Simulation summary

Co2NdB2(001) in I4/mmm, No. 139, outermost layer half a layer of Nd, subsurface B by DFT (r2SCAN) => surface formation energy 1.82 J/m²
MoSbOF9(10-1) in P2_1/c, No. 14, outermost layer O, subsurface F, F (out of SbF2), Mo, 2 F, F, F, F, F, O, SbF (out of SbF2), F, SbF2 and Mo by r²SCAN+rVV10 => surface formation energy 0.19 J/m²
CuHf4P(001) in P4/mcc, No. 124, outermost layer half a layer of CuP, subsurface 4 Hf by DFT (r2SCAN) => surface formation energy 1.93 J/m²
U2O2Cl5 in Cmmm, (010) surface, ending in half a plane of Cl over 2 Cl by DFT (r2SCAN) => surface formation energy 0.12 J/m²
Ag2IrSc3(010) in Cmmm, No. 65, outermost layer Sc2IrAg, subsurface Sc2Ag2 by DFT (r2SCAN) => surface formation energy 1.35 J/m²
Ti3P-type Ta3Ge(110), outermost layer Ta, subsurface Ta and TaGe by DFT (r2SCAN) => surface formation energy 2.07 J/m²
RhY3Si2(101) in Pnma, No. 62, outermost layer Y, subsurface Y and YSi2 by DFT (r2SCAN) => surface formation energy 1.06 J/m²
Ta3O7F in Cmmm, (010) surface, ending in O over Ta by DFT (r2SCAN) => surface formation energy 0.96 J/m²
PtBaAs2(010) in Cmcm, No. 63, outermost layer As, subsurface Ba by DFT (r2SCAN) => surface formation energy 0.70 J/m²
Bi3Ba2(011) in Immm, No. 71, outermost layer Bi, subsurface Ba by r²SCAN+rVV10 => surface formation energy 0.48 J/m²
Hf3C2N(011) in Immm, No. 71, outermost layer half a layer of N, subsurface Hf by DFT (r2SCAN) => surface formation energy 2.75 J/m²
FeSn(PO4)2 in P21/m, (010) surface, ending in 2 O over FeSnP2O4 by r²SCAN+U => surface formation energy 0.59 J/m²
VCa2O3(10-10) in P-3m1, No. 164, outermost layer CaO, subsurface VO by r²SCAN+U => surface formation energy 1.89 J/m²
copper tungstate (CuWO4) in P-1, No. 2, (221) surface, outermost layer half a layer of O, subsurface half a layer of O and CuO by DFT (r2SCAN) => surface formation energy 0.44 J/m²
Nb2Sr4O9(10-10) in P6_3/m, No. 176, outermost layer 2 Sr (out of Sr2Nb2), subsurface 2 O, O, O, 2 Nb (out of Sr2Nb2) and 2 O by DFT (r2SCAN) => surface formation energy 1.00 J/m²
lithium orthotantalate (Li3TaO4) in Pmn2_1, No. 31, (010) surface, outermost layer 2 Li, subsurface 2 O by DFT (r2SCAN) => surface formation energy 0.52 J/m²
cesium tin iodide (CsSnI3) in P4/mbm, No. 127, (110) surface, outermost layer half a layer of Sn2I2, subsurface I by r²SCAN+rVV10 => surface formation energy 0.18 J/m²
Al6C3N2 in R-3m, (0001) surface, ending in Al over C by DFT (r2SCAN) => surface formation energy 1.18 J/m²
MoZrSi(001) in Pnma, No. 62, outermost layer Zr, subsurface Si by DFT (r2SCAN) => surface formation energy 2.53 J/m²
columbite-type tin dioxide(110), outermost layer O, subsurface Sn by DFT (r2SCAN) => surface formation energy 1.52 J/m²
L21 FeCo2Ge(111), outermost layer half a layer of Fe, subsurface Co by DFT (r2SCAN) => surface formation energy 2.51 J/m²
Al9Ni3Y(10-10) in R32, No. 155, outermost layer Al, subsurface Y2Ni6Al16 by DFT (r2SCAN) => surface formation energy 1.61 J/m²
alpha-KHF2 in I4/mcm, (100) surface, ending in half a plane of KH over F by DFT (r2SCAN) => surface formation energy 0.36 J/m²
B19 PtV(101) in Pmma, No. 51, outermost layer V, subsurface Pt by DFT (r2SCAN) => surface formation energy 2.76 J/m²
Pt2La5(001) in C2/c, No. 15, outermost layer LaPt, subsurface La by DFT (r2SCAN) => surface formation energy 0.89 J/m²
zirconium oxide phosphate (Zr2O(PO4)2) in Cmce, No. 64, (201) surface, outermost layer O (out of ZrO), subsurface 2 O, OP, Zr (out of ZrO) and O by DFT (r2SCAN) => surface formation energy 0.88 J/m²
AgSmSi(10-10) in P-62m, No. 189, outermost layer half a layer of AgSmSi, subsurface Ag by DFT (r2SCAN) => surface formation energy 1.41 J/m²
YRuO4 in P21/c, (10-1) surface, ending in Y over RuO by DFT (r2SCAN) => surface formation energy 1.47 J/m²
TiCr2Te4(100) in C2/m, No. 12, outermost layer half a layer of Ti, subsurface Te by r²SCAN+rVV10 => surface formation energy 0.89 J/m²
manganese aluminum boride (Mn2AlB2) in P4/mbm, No. 127, (100) surface, outermost layer Mn, subsurface B by DFT (r2SCAN) => surface formation energy 2.72 J/m²
melilite-type ZnSr2Ge2OS6(100), outermost layer S, subsurface Sr by DFT (r2SCAN) => surface formation energy 0.63 J/m²
Nb4Ti(111) in Fmmm, No. 69, outermost layer half a layer of Ti, subsurface Nb by DFT (r2SCAN) => surface formation energy 2.40 J/m²